DFT results

Sc₂RhGa (space group P4/mmm, tetragonal) / r2SCAN meta-GGA / volume per atom 17.7 Å3/atom